Relaxed structures from a DFT study of these cases:
- an O vacancy with added H near the interface of amorphous Al2O3 on amorphous SiO2
- an O vacancy near the interface of amorphous Al2O3 on amorphous SiO2

They can include metastable forms and reference structures, such as a clean host or a free molecule. Learned potentials proposed many of the starting structures, and made any amorphous part.

A periodic cell (Al52O147Si35, charge +2), relaxed in HSE06:
234
Lattice="11 0 0 0 11 0 0 0 24.3453" pbc="T T T"
Al 5.389 1.069 0.103
Al 2.538 2.951 0.095
Al 2.426 8.497 0.059
O 2.931 6.413 0.24
Si 7.181 7.516 0.268
O 1.085 2.008 0.36
Si 8.944 5.259 0.42
O 4.231 8.784 0.403
O 4.103 2.209 0.472
Al 6.033 4.9 0.552
O 2.413 10.38 0.584
Al 0.9 0.271 0.734
Al 10.569 2.907 0.778
O 9.476 1.628 0.994
O 7.683 4.432 1.124
O 6.089 6.633 1.157
Al 9.914 7.786 1.272
O 8.163 8.361 1.3
Al 3.855 10.13 1.595
O 2.687 3.74 1.732
O 9.515 6.086 1.744
O 1.914 8.106 1.728
O 5.17 0.306 1.754
Al 2.417 6.429 1.949
O 5.484 4.113 2.026
Al 4.205 2.971 2.139
Al 8.526 1.303 2.34
O 10.956 3.619 2.373
O 0.651 10.935 2.51
O 10.582 8.481 2.685
O 7.53 10.91 2.732
Al 7.494 9.167 2.845
Al 7.118 4.21 2.918
O 1.194 5.628 2.911
Al 5.462 6.914 2.856
Al 1.282 9.27 2.92
Al 10.335 5.175 3.035
O 5.882 8.572 2.986
Al 1.584 3.817 3.107
O 7.186 2.348 3.17
O 3.739 6.527 3.217
O 3.117 9.971 3.179
Al 5.977 0.933 3.272
O 4.414 2.059 3.633
O 9.637 1.575 3.687
O 8.76 4.299 3.713
Al 0.281 1.067 3.808
O 6.407 5.714 3.793
O 1.56 2.208 3.988
O 8.476 8.553 4.172
O 2.816 4.154 4.381
Al 10.253 7.94 4.415
O 10.215 6.153 4.507
O 0.969 8.701 4.609
Al 3.918 10.391 4.679
O 5.609 0.024 4.769
Al 8.686 2.691 4.768
Al 3.197 5.774 4.796
Al 3.114 2.42 4.979
O 0.08 0.219 5.418
O 2.918 0.575 5.529
Al 9.112 5.091 5.54
Al 6.297 5.922 5.596
O 3.582 8.856 5.551
O 8.155 1.194 5.664
O 10.08 3.424 5.742
O 7.595 3.829 5.801
O 4.586 5.51 5.846
Al 7.929 8.151 5.812
O 7.96 6.362 5.956
O 6.108 7.721 6.007
Al 1.94 8.329 5.977
Al 9.441 0.11 6.075
O 2.079 6.568 6.087
O 9.859 8.114 6.222
Al 6.586 0.292 6.332
Al 1.523 0.141 6.493
O 8.077 9.911 6.49
O 3.382 3.017 6.695
Al 4.796 8.565 6.753
O 5.644 10.015 7.16
Al 7.049 3.163 7.324
O 9.784 5.376 7.311
O 1.641 9.529 7.322
Al 10.574 3.815 7.372
Al 4.218 4.503 7.35
O 6.362 1.599 7.453
O 1.366 1.358 7.721
O 1.258 4.146 7.704
O 5.888 4.417 7.729
Al 9.908 7.094 7.653
O 9.918 0.041 7.832
Al 1.749 5.842 7.782
Al 8.644 9.893 8.203
Al 2.42 2.801 8.311
O 3.396 5.807 8.328
O 0.51 6.974 8.443
O 3.994 8.706 8.37
O 10.012 2.675 8.61
O 8.804 8.173 8.602
Al 10.954 1.213 8.768
Al 5.545 9.632 8.905
O 7.579 3.44 9.034
Al 2.448 9.329 8.976
O 3.929 3.566 9.102
O 7.274 10.339 9.172
Al 5.825 3.801 9.498
O 4.944 0.105 9.619
O 6.128 8.255 9.925
O 1.558 2.482 9.952
Al 8.888 2.961 10.04
O 2.448 10.747 10.011
Al 6.555 0.725 10.226
Al 3.589 5.179 10.182
O 1.636 5.32 10.202
Al 7.881 8.431 10.158
Al 0.728 6.827 10.257
O 1.927 8.158 10.271
O 10.914 0.435 10.362
O 5.519 5.235 10.41
O 8.428 1.229 10.534
O 5.973 2.417 10.792
O 8.988 9.641 10.852
Al 1.642 1.032 11.025
O 10.174 3.782 11.022
O 7.87 6.874 11.013
O 3.956 6.77 11.111
Al 5.842 6.887 11.149
Al 4.072 10.721 11.114
Si 9.498 0.104 11.176
O 10.376 7.128 11.231
Al 1.24 3.826 11.277
O 3.14 3.976 11.644
Si 2.928 7.9 11.622
O 5.894 10.914 11.747
O 7.904 3.65 11.817
O 3.692 9.235 11.915
O 3.162 0.896 12.09
Si 9.074 6.935 12.147
Si 6.497 2.941 12.291
O 0.847 2.005 12.352
Si 9.407 4.092 12.461
O 9.786 0.455 12.706
O 0.8 4.767 12.722
O 1.911 7.225 12.665
O 6.092 7.633 12.749
O 5.404 3.905 12.988
O 9.161 5.562 12.985
O 6.893 1.688 13.239
Si 3.762 3.964 13.158
O 8.656 8.063 13.212
Si 6.204 0.203 13.323
Si 10.627 1.678 13.403
O 9.721 3 13.569
Si 1.628 5.863 13.562
Si 3.376 1.05 13.732
Si 7.125 8.325 13.769
O 3.114 5.239 13.925
O 7.032 9.972 13.887
O 3.349 2.637 13.996
O 4.8 0.391 14.084
O 2.275 0.205 14.516
O 0.72 6.354 14.776
O 10.98 1.256 14.888
O 6.993 7.769 15.264
Si 1.162 0.487 15.665
Si 0.04 6.48 16.229
O 0.618 10.143 16.301
O 9.86 5.395 16.466
O 10.383 7.94 16.479
O 1.803 1.425 16.769
Si 6.895 7.857 16.87
O 1.224 6.266 17.281
O 5.431 7.326 17.29
Si 10.776 9.246 17.343
O 7.162 9.423 17.31
O 7.84 6.72 17.521
O 8.186 1.201 17.595
O 1.739 3.761 17.752
Si 8.875 5.514 17.763
O 8.213 4.02 17.962
O 3.198 8.294 17.974
O 9.53 10.03 17.973
Si 1.889 2.224 18.147
Si 8.032 10.603 18.066
Si 1.922 5.255 18.304
O 3.482 5.686 18.334
Si 4.255 7.119 18.339
Si 8.04 2.525 18.59
O 0.685 8.857 18.608
O 3.333 1.972 18.833
O 9.769 6.065 19.006
Si 2.213 8.971 19.052
O 0.782 1.672 19.217
O 6.563 2.28 19.243
O 2.628 10.503 19.222
O 7.359 10.773 19.547
O 1.16 5.3 19.738
O 9.096 2.429 19.841
Si 3.369 0.755 19.898
O 4.774 7.293 19.883
Si 6.38 0.935 20.147
O 4.877 0.375 20.201
Si 10.701 5.753 20.295
O 2.4 8.164 20.436
Si 0.844 1.351 20.82
O 9.79 4.686 21.083
Si 3.732 7.549 21.094
O 2.435 1.189 21.18
Si 9.634 3.118 21.213
O 0.032 0.064 21.349
O 10.997 6.836 21.428
O 0.117 2.57 21.587
O 6.667 1.315 21.67
O 3.401 6.235 21.947
O 4.369 8.629 22.111
O 9.912 8.947 22.22
O 8.621 2.83 22.441
Si 10.133 10.492 22.581
O 8.711 0.218 22.75
Si 0.023 7.849 22.66
Si 7.768 1.514 22.817
O 1.513 8.378 22.983
O 2.478 4.153 23.263
Si 3.44 5.427 23.326
Si 5.09 9.218 23.381
O 5.088 10.787 23.384
O 4.964 4.946 23.61
O 6.54 8.518 23.577
O 8.031 6.324 23.9
O 10.834 10.493 24.029
O 10.523 7.299 24.113
O 6.944 1.739 24.201
O 10.054 4.3 24.217

A periodic cell (Al52O147Si35, charge -1, net moment 1 μB), relaxed in HSE06:
234
Lattice="11 0 0 0 11 0 0 0 24.3453" pbc="T T T"
Al 5.452 1.009 0.168
Al 2.518 2.798 0.212
Al 2.196 8.808 0.15
Si 7.082 7.396 0.341
O 0.971 1.999 0.37
O 4.025 9 0.368
Si 8.842 5.175 0.498
O 3.212 5.996 0.484
O 4.09 2.05 0.566
Al 5.959 4.854 0.727
O 1.734 10.268 0.93
Al 0.34 0.38 0.966
Al 10.607 2.962 0.963
Al 9.9 7.756 1.163
O 8.159 8.358 1.151
O 7.635 4.363 1.256
O 9.7 1.543 1.393
O 6.14 6.541 1.379
O 9.541 6.068 1.718
O 1.908 7.933 1.656
O 5.355 0.224 1.785
O 2.587 3.449 1.901
Al 4.506 9.686 1.996
O 5.398 3.973 2.1
Al 2.613 6.41 2.053
Al 4.159 2.802 2.254
O 10.996 3.76 2.508
O 10.571 8.576 2.488
O 5.867 8.671 2.58
Al 8.593 1.336 2.701
Al 7.59 9.178 2.679
Al 1.359 9.391 2.663
O 0.454 0.016 2.762
O 7.672 10.874 2.888
O 7.118 2.277 3.103
Al 7.031 4.089 3.067
Al 10.106 5.138 3.14
O 3.211 9.874 3.163
O 1.582 5.617 3.28
O 3.837 6.674 3.33
Al 5.568 6.997 3.321
Al 5.972 0.908 3.385
Al 1.621 3.782 3.352
O 4.409 1.916 3.754
O 8.64 4.4 3.819
O 8.457 8.262 3.89
O 6.24 5.444 3.99
O 9.579 1.524 4.141
Al 0.261 0.969 4.164
Al 10.328 7.994 4.228
O 1.514 2.184 4.274
O 1.049 8.643 4.364
O 3.007 4.065 4.54
O 10.198 6.235 4.477
O 5.523 10.633 4.54
Al 2.931 5.832 4.73
Al 3.829 10.221 4.785
Al 3.148 2.359 5.149
O 5.934 7.721 5.061
Al 9.062 5.118 5.529
Al 7.67 8.092 5.455
Al 9.194 2.364 5.624
O 0.21 10.879 5.576
O 2.997 0.524 5.699
O 10.47 3.6 5.702
O 3.492 8.729 5.664
Al 6.061 5.882 5.768
O 6.653 1.505 5.943
O 7.83 6.384 5.942
Al 1.786 8.345 5.907
O 7.993 9.826 5.927
O 4.227 5.994 6.01
Al 6.535 10.808 6.026
O 1.738 6.59 6.065
O 10.047 8.386 6.113
O 8.168 3.629 6.295
Al 9.661 10.272 6.459
Al 1.578 0.096 6.659
O 9.386 1.089 6.809
O 5.809 4.374 6.825
Al 4.788 8.106 6.788
O 3.286 3.028 6.94
Al 6.742 2.89 6.955
O 5.609 9.742 6.991
O 9.827 5.585 7.188
Al 10.463 3.985 7.41
Al 4.15 4.67 7.425
O 1.62 9.465 7.367
Al 9.879 7.291 7.546
Al 1.544 5.962 7.723
O 1.071 1.352 7.757
O 1.122 4.26 7.817
Al 2.045 2.797 8.234
O 9.877 10.235 8.247
Al 10.334 1.059 8.383
O 3.148 5.901 8.358
O 8.451 7.896 8.386
O 4.005 8.772 8.435
O 0.385 7.097 8.521
Al 6.728 7.092 8.491
O 9.922 2.842 8.638
O 6.637 2.517 8.658
Al 5.546 9.782 8.774
O 7.173 10.694 8.906
Al 2.457 9.315 8.982
O 4.374 4.065 9.185
Al 8.468 9.534 9.201
O 4.868 0.309 9.429
Al 6.094 3.972 9.608
O 6.369 5.744 9.634
O 6.303 8.386 9.71
Al 6.512 1.106 9.925
O 2.365 10.79 9.936
O 1.807 2.702 9.986
Al 8.932 3.244 10.059
Al 3.404 5.274 10.126
O 10.809 0.788 10.21
O 1.563 5.422 10.337
Al 0.703 6.959 10.299
O 2.076 8.095 10.267
O 8.378 1.541 10.52
Al 1.552 1.147 10.829
O 8.955 9.947 10.823
Al 4.069 10.863 10.944
O 6.038 2.825 11.011
O 4.257 6.688 10.973
Si 9.461 0.415 11.107
Al 6.256 7.167 11.077
O 10.174 3.965 11.168
O 7.996 6.86 11.171
Al 1.275 3.915 11.386
O 10.514 7.475 11.373
Si 3.221 7.865 11.491
O 5.868 0.242 11.574
O 3.934 9.261 11.618
O 3.226 4.16 11.697
O 3.07 0.918 11.984
Si 9.162 7.179 12.196
O 0.879 2.171 12.286
O 7.896 4.009 12.275
Si 6.552 3.173 12.519
O 9.772 0.732 12.647
Si 9.46 4.356 12.627
O 2.303 7.281 12.684
O 6.111 7.844 12.704
O 0.956 4.889 12.839
O 9.465 5.855 13.123
Si 6.179 0.368 13.165
Si 3.792 4.067 13.226
O 5.42 4.096 13.22
O 8.692 8.272 13.302
O 6.878 1.83 13.354
Si 10.671 1.877 13.368
Si 3.336 1.092 13.596
Si 1.806 6.007 13.598
O 9.885 3.237 13.696
Si 7.139 8.531 13.721
O 7.018 10.165 13.776
O 4.759 0.437 13.933
O 3.32 2.67 13.921
O 3.192 5.287 14.108
O 2.281 0.227 14.444
O 0.016 1.317 14.823
O 0.897 6.623 14.772
O 6.881 7.986 15.232
Si 1.184 0.534 15.585
Si 0.146 6.58 16.183
O 0.637 10.219 16.294
O 9.986 5.457 16.376
O 10.436 7.999 16.508
O 1.841 1.463 16.696
Si 6.921 7.93 16.831
O 1.292 6.301 17.273
O 7.928 6.768 17.341
O 7.222 9.472 17.346
O 5.528 7.341 17.415
Si 10.832 9.311 17.35
O 8.271 1.246 17.53
Si 8.954 5.568 17.633
O 1.768 3.768 17.744
O 8.283 4.072 17.815
O 3.278 8.277 18.039
O 9.591 10.081 18.014
Si 1.906 2.218 18.093
Si 8.094 10.669 18.058
Si 1.954 5.264 18.29
O 3.526 5.666 18.345
Si 4.319 7.092 18.42
Si 8.084 2.595 18.481
O 0.747 8.886 18.6
O 3.343 1.934 18.776
O 9.79 6.092 18.93
O 6.575 2.362 19.065
Si 2.259 8.919 19.105
O 0.807 1.63 19.151
O 2.679 10.44 19.323
O 7.406 10.905 19.523
O 1.156 5.3 19.705
O 9.098 2.53 19.765
Si 3.387 0.757 19.887
O 4.774 7.195 19.989
O 4.918 0.43 20.127
Si 6.387 1.07 20.051
Si 10.7 5.793 20.243
O 2.389 8.028 20.444
Si 0.858 1.407 20.78
O 9.755 4.761 21.048
O 2.446 1.229 21.145
Si 9.658 3.181 21.153
Si 3.712 7.472 21.195
O 0.018 6.9 21.339
O 10.988 0.19 21.361
O 0.184 2.712 21.433
O 6.601 1.602 21.537
O 3.442 6.205 22.136
O 4.285 8.697 22.078
O 9.941 9.004 22.091
O 8.717 2.786 22.395
O 8.519 0.187 22.467
Si 10.003 10.552 22.506
Si 0.022 7.903 22.591
Si 7.705 1.559 22.7
O 1.503 8.431 22.98
O 2.653 3.951 23.311
O 5.27 10.773 23.337
Si 3.598 5.243 23.442
Si 5.008 9.226 23.38
O 5.168 4.831 23.58
O 6.315 8.308 23.647
O 7.965 6.232 23.948
O 10.471 7.301 23.984
O 10.495 10.624 24.011
O 6.971 1.741 24.119
O 9.945 4.197 24.302

A periodic cell (Al52O147Si35, charge -2), relaxed in HSE06:
234
Lattice="11 0 0 0 11 0 0 0 24.3453" pbc="T T T"
Al 5.512 1.021 0.247
Al 2.537 2.799 0.239
Al 2.228 8.811 0.181
O 0.99 1.998 0.374
Si 7.083 7.375 0.38
O 4.048 9.045 0.439
Si 8.892 5.18 0.524
O 3.203 6.015 0.504
O 4.099 2.024 0.554
Al 5.995 4.817 0.735
O 1.748 10.271 0.936
Al 0.356 0.377 0.965
Al 10.603 2.932 0.964
Al 9.901 7.783 1.174
O 8.146 8.35 1.186
O 7.678 4.367 1.261
O 9.698 1.498 1.358
O 6.132 6.509 1.403
O 9.637 6.077 1.703
O 1.887 7.932 1.67
O 5.381 0.335 1.909
O 2.642 3.42 1.941
O 5.45 3.901 2.081
Al 2.542 6.387 2.064
Al 4.545 9.775 2.076
Al 4.211 2.733 2.265
O 10.994 3.659 2.519
O 10.55 8.62 2.497
O 5.86 8.663 2.568
Al 8.618 1.317 2.702
Al 7.58 9.181 2.719
Al 1.365 9.398 2.677
O 0.479 0.026 2.76
O 7.712 10.864 2.952
O 7.188 2.302 3.136
Al 7.116 4.104 3.067
Al 10.315 5.193 3.136
O 1.385 5.572 3.155
O 3.2 9.886 3.194
Al 5.522 6.97 3.298
Al 1.619 3.743 3.352
O 3.764 6.611 3.359
Al 6.019 1.013 3.639
O 8.732 4.481 3.751
O 4.426 1.995 3.858
O 8.45 8.26 3.923
O 6.221 5.417 3.959
O 9.628 1.525 4.119
Al 0.292 0.953 4.174
Al 10.312 8.021 4.24
O 1.546 2.163 4.294
O 1.044 8.635 4.355
O 10.224 6.277 4.501
O 5.497 10.561 4.537
O 2.907 4.127 4.603
Al 2.953 5.867 4.847
Al 3.81 10.182 4.841
O 5.898 7.688 5.013
Al 3.138 2.385 5.202
Al 9.073 5.12 5.472
Al 7.605 8.058 5.457
Al 9.235 2.361 5.593
O 0.211 10.867 5.583
O 2.994 0.511 5.734
O 6.589 1.45 5.726
O 10.479 3.611 5.691
Al 6.065 5.842 5.734
O 3.429 8.677 5.671
O 7.813 6.355 5.904
Al 1.706 8.343 5.932
O 7.966 9.771 5.966
O 4.253 6.06 6.08
O 1.731 6.58 6.096
O 10.122 8.404 6.136
Al 6.508 10.75 6.053
O 8.12 3.583 6.158
Al 9.646 10.257 6.47
Al 1.57 0.082 6.684
O 5.773 4.311 6.701
O 9.342 1.076 6.775
Al 6.704 2.82 6.841
Al 4.731 8.027 6.79
O 3.284 3.017 6.979
O 5.497 9.717 6.953
O 9.806 5.584 7.154
Al 10.459 4.002 7.398
O 1.601 9.455 7.393
Al 4.208 4.615 7.505
Al 9.889 7.28 7.545
O 1.04 1.342 7.749
O 1.116 4.253 7.804
Al 1.562 5.939 7.767
Al 2.001 2.778 8.233
O 9.835 10.242 8.248
Al 10.285 1.063 8.382
O 3.164 5.834 8.381
O 8.453 7.889 8.353
O 3.98 8.695 8.447
O 6.473 2.384 8.492
O 0.382 7.068 8.534
Al 6.736 7.117 8.472
O 9.944 2.839 8.593
Al 5.505 9.756 8.743
O 7.122 10.687 8.776
Al 2.445 9.284 8.999
O 4.535 4.093 9.217
Al 8.391 9.521 9.18
O 4.821 0.256 9.414
Al 6.351 3.988 9.563
O 6.331 5.848 9.641
O 6.347 8.436 9.696
Al 6.472 1.117 9.828
Al 8.829 3.363 9.921
O 2.342 10.76 9.939
O 1.799 2.68 9.979
Al 3.468 5.219 10.149
O 10.795 0.761 10.19
O 1.572 5.396 10.327
Al 0.704 6.928 10.318
O 2.066 8.069 10.28
O 8.356 1.522 10.369
Al 1.523 1.119 10.816
O 8.889 9.95 10.792
Al 4.06 10.834 10.949
Si 9.4 0.43 11.032
O 6.056 2.754 10.96
O 4.245 6.666 10.993
Al 6.286 7.153 11.038
O 10.134 3.945 11.151
O 8.034 6.889 11.155
Al 1.235 3.898 11.366
O 10.548 7.48 11.41
Si 3.215 7.837 11.499
O 5.841 0.19 11.55
O 3.915 9.237 11.633
O 3.206 4.113 11.686
O 3.044 0.883 11.985
Si 9.182 7.167 12.205
O 0.849 2.134 12.269
O 7.839 4.019 12.367
Si 6.532 3.112 12.473
O 9.672 0.761 12.578
Si 9.416 4.326 12.603
O 2.301 7.267 12.704
O 6.122 7.805 12.683
O 0.963 4.868 12.831
Si 6.162 0.328 13.132
O 9.474 5.828 13.11
Si 3.769 4.017 13.212
O 5.386 4.008 13.194
O 6.872 1.777 13.325
Si 10.614 1.848 13.317
O 8.698 8.242 13.33
Si 3.321 1.062 13.591
Si 1.812 5.978 13.592
O 9.888 3.228 13.687
Si 7.134 8.502 13.704
O 6.997 10.131 13.765
O 4.747 0.412 13.921
O 3.274 2.636 13.926
O 3.195 5.25 14.1
O 2.282 0.208 14.475
O 10.939 1.195 14.745
O 0.915 6.596 14.781
O 6.849 7.974 15.227
Si 1.143 0.539 15.559
Si 0.174 6.595 16.189
O 10.02 5.469 16.407
O 0.683 10.242 16.363
O 10.461 8.018 16.505
O 1.705 1.584 16.623
Si 6.925 7.949 16.82
O 1.322 6.355 17.291
O 7.935 6.785 17.324
O 7.245 9.495 17.318
Si 10.848 9.317 17.374
O 8.288 1.267 17.535
O 5.546 7.388 17.465
Si 8.967 5.598 17.641
O 1.848 3.833 17.745
O 8.297 4.099 17.832
Si 1.898 2.269 18.038
O 9.601 10.091 18.028
Si 8.107 10.685 18.048
O 3.306 8.353 18.095
Si 1.978 5.322 18.315
O 3.541 5.743 18.418
Si 8.098 2.616 18.484
Si 4.342 7.164 18.479
O 0.743 8.871 18.635
O 3.345 1.885 18.653
O 9.786 6.152 18.938
O 0.812 1.727 19.134
O 6.59 2.382 19.074
Si 2.248 8.942 19.155
O 2.615 10.469 19.412
O 7.401 10.912 19.508
O 1.14 5.32 19.707
O 9.111 2.545 19.766
Si 3.382 0.8 19.851
Si 6.391 1.08 20.045
O 4.801 7.275 20.047
O 4.912 0.46 20.091
Si 10.692 5.83 20.25
O 2.396 8.037 20.481
Si 0.883 1.509 20.761
O 9.717 4.804 21.028
O 2.483 1.374 21.096
Si 9.647 3.224 21.151
O 0.047 0.271 21.342
Si 3.723 7.515 21.251
O 0.183 2.788 21.433
O 0.033 6.906 21.365
O 6.6 1.578 21.542
O 10.024 9.067 22.011
O 4.265 8.746 22.15
O 3.47 6.224 22.164
O 8.574 0.233 22.443
O 8.691 2.831 22.378
Si 10.061 10.603 22.47
Si 0.049 7.948 22.588
Si 7.717 1.577 22.697
O 1.541 8.423 23.004
O 2.664 3.964 23.343
O 5.382 10.757 23.434
Si 3.608 5.257 23.473
Si 5.031 9.229 23.453
O 5.176 4.839 23.602
O 6.302 8.251 23.664
O 7.989 6.232 23.986
O 10.438 7.394 23.968
O 10.55 10.639 23.973
O 7.003 1.77 24.124
O 9.973 4.188 24.302

A periodic cell (Al52HO147Si35, charge +3), relaxed in HSE06:
235
Lattice="11 0 0 0 11 0 0 0 24.3453" pbc="T T T"
Al 5.383 1.05 0.108
Al 2.518 2.927 0.101
Al 2.409 8.469 0.066
O 2.914 6.386 0.236
Si 7.157 7.482 0.27
O 1.063 1.984 0.37
Si 8.923 5.225 0.425
O 4.213 8.764 0.413
O 4.082 2.177 0.475
Al 6.011 4.851 0.561
O 2.383 10.35 0.61
Al 0.873 0.251 0.751
Al 10.544 2.874 0.788
O 9.453 1.595 1.01
O 7.664 4.402 1.145
O 6.058 6.596 1.148
Al 9.886 7.765 1.26
O 8.126 8.318 1.325
Al 3.843 10.123 1.594
O 9.508 6.057 1.741
O 1.884 8.064 1.731
O 5.161 0.298 1.775
O 2.665 3.69 1.758
Al 2.385 6.386 1.938
O 5.468 4.062 2.044
Al 4.186 2.913 2.147
Al 8.498 1.26 2.347
O 10.922 3.584 2.39
O 0.63 10.913 2.532
O 10.538 8.474 2.674
O 7.499 10.873 2.747
Al 5.431 6.886 2.825
Al 7.1 4.165 2.932
O 1.181 5.585 2.934
Al 7.472 9.134 2.873
Al 1.267 9.251 2.899
Al 10.317 5.149 3.039
O 5.864 8.53 3.03
Al 1.55 3.763 3.127
O 7.17 2.307 3.213
O 3.719 6.484 3.199
O 3.122 9.955 3.186
Al 5.973 0.896 3.316
O 9.594 1.497 3.704
O 4.384 2.007 3.655
O 8.724 4.268 3.746
O 6.378 5.702 3.793
Al 0.235 1.008 3.855
O 1.519 2.155 4.022
O 8.447 8.587 4.245
O 2.786 4.103 4.41
Al 10.222 7.937 4.389
O 10.166 6.152 4.494
O 0.947 8.681 4.58
Al 3.931 10.395 4.681
Al 8.717 2.584 4.818
Al 3.187 5.73 4.762
O 5.632 0.039 4.866
Al 3.087 2.37 4.981
O 0.006 0.157 5.483
O 2.892 0.54 5.542
Al 9.076 5.034 5.495
O 3.581 8.85 5.542
O 10.17 3.369 5.648
Al 6.239 6.018 5.558
O 8.175 1.07 5.792
O 4.576 5.492 5.841
O 7.707 3.673 5.893
Al 7.93 8.132 5.891
Al 1.94 8.312 5.92
O 7.918 6.314 5.96
O 2.086 6.552 6.039
O 6.096 7.762 6.093
O 9.868 8.12 6.217
Al 9.405 10.887 6.229
Al 1.491 0.114 6.485
Al 6.663 0.223 6.5
O 3.407 2.946 6.707
O 8.024 9.785 6.739
Al 4.761 8.618 6.776
O 9.84 5.317 7.221
O 5.49 10.126 7.237
Al 10.651 3.771 7.26
Al 4.224 4.456 7.325
O 1.593 9.486 7.282
Al 7.191 3.122 7.444
Al 10.002 7.005 7.545
O 1.329 1.343 7.712
O 1.309 4.143 7.66
O 5.876 4.244 7.684
Al 1.809 5.831 7.707
O 6.656 1.481 7.915
O 9.904 10.868 7.97
Al 2.42 2.79 8.303
O 3.436 5.806 8.304
O 0.579 6.955 8.376
O 3.92 8.716 8.375
O 10.013 2.687 8.518
O 8.855 7.899 8.603
Al 8.678 9.709 8.606
Al 10.879 1.18 8.696
Al 2.344 9.272 8.921
Al 5.415 9.68 8.963
O 3.928 3.581 9.111
O 7.659 3.695 9.073
O 7.146 10.258 9.211
Al 5.848 3.864 9.475
H 8.504 7.481 9.451
O 4.935 0.131 9.861
Al 6.62 0.902 9.859
O 1.571 2.538 9.924
O 2.32 10.728 9.925
Al 8.964 3.089 9.989
O 5.864 8.4 10.082
Al 3.578 5.175 10.161
O 1.665 5.329 10.194
Al 0.743 6.806 10.183
O 10.899 0.523 10.346
O 8.475 1.355 10.321
O 5.532 5.323 10.333
O 1.938 8.125 10.269
O 9.008 9.757 10.608
O 6.027 2.476 10.74
O 7.842 7.218 10.899
Al 1.525 1.11 10.97
O 10.225 3.894 10.971
Al 3.747 10.692 11.03
Si 9.444 0.244 11.081
Al 5.799 6.94 11.077
O 10.388 7.199 11.104
Al 7.216 9.111 11.055
O 3.956 6.739 11.229
Al 1.238 3.853 11.262
O 3.139 3.984 11.632
Si 2.895 7.881 11.649
O 6.749 10.772 11.655
O 7.977 3.714 11.791
O 3.629 9.244 11.926
O 2.985 0.903 12.025
Si 9.079 7.106 12.003
Si 6.555 3.029 12.232
O 0.785 2.111 12.294
Si 9.486 4.233 12.433
O 9.663 0.605 12.619
O 6.296 8.12 12.567
O 0.733 4.815 12.693
O 1.883 7.235 12.704
O 9.103 5.725 12.841
O 5.451 4.026 12.889
Si 3.812 3.979 13.118
O 8.745 8.271 13.1
Si 6.439 0.241 13.199
O 6.89 1.8 13.225
Si 10.585 1.769 13.357
O 4.862 0.264 13.54
Si 3.44 1.022 13.622
O 9.747 3.133 13.568
Si 1.605 5.857 13.574
Si 7.276 8.516 13.839
O 3.537 2.595 13.921
O 3.083 5.195 13.912
O 7.164 10.133 14.103
O 2.436 0.234 14.566
O 0.039 1.2 14.753
O 0.71 6.323 14.793
O 7.046 7.755 15.209
Si 1.21 0.492 15.619
Si 0.036 6.482 16.248
O 0.663 10.135 16.229
O 10.385 7.953 16.443
O 9.859 5.394 16.467
O 1.72 1.475 16.741
Si 6.912 7.856 16.851
O 5.436 7.348 17.245
O 1.223 6.289 17.294
Si 10.803 9.264 17.294
O 7.197 9.422 17.251
O 7.84 6.713 17.491
O 8.184 1.215 17.561
O 1.754 3.78 17.747
Si 8.874 5.506 17.765
O 9.558 10.068 17.899
O 8.204 4.021 17.956
O 3.221 8.323 17.962
Si 8.051 10.615 18.022
Si 1.872 2.238 18.138
Si 1.931 5.271 18.309
O 3.491 5.709 18.313
Si 4.269 7.14 18.322
Si 8.036 2.522 18.58
O 0.696 8.864 18.563
O 3.327 1.947 18.779
O 9.768 6.071 18.997
Si 2.216 8.968 19.045
O 0.779 1.692 19.22
O 6.564 2.267 19.233
O 2.599 10.501 19.245
O 7.365 10.758 19.497
O 1.162 5.304 19.736
O 9.097 2.419 19.823
Si 3.367 0.758 19.879
O 4.786 7.299 19.867
Si 6.382 0.909 20.119
O 4.875 0.358 20.157
Si 10.698 5.749 20.29
O 2.398 8.129 20.411
Si 0.853 1.363 20.824
O 9.781 4.678 21.061
Si 3.734 7.528 21.082
O 2.452 1.228 21.163
Si 9.62 3.111 21.201
O 0.07 0.061 21.364
O 10.987 6.828 21.425
O 6.664 1.258 21.649
O 0.099 2.564 21.592
O 3.414 6.21 21.938
O 4.354 8.611 22.11
O 9.915 8.949 22.201
O 8.584 2.833 22.411
Si 10.146 10.489 22.578
O 8.732 0.232 22.739
Si 0.012 7.844 22.653
Si 7.757 1.502 22.795
O 1.506 8.357 22.983
O 2.455 4.133 23.271
Si 3.427 5.401 23.319
Si 5.072 9.194 23.385
O 5.069 10.763 23.402
O 4.943 4.904 23.62
O 6.521 8.491 23.583
O 8.012 6.291 23.909
O 10.82 10.466 24.04
O 10.497 7.293 24.102
O 6.929 1.728 24.179
O 10.029 4.263 24.222
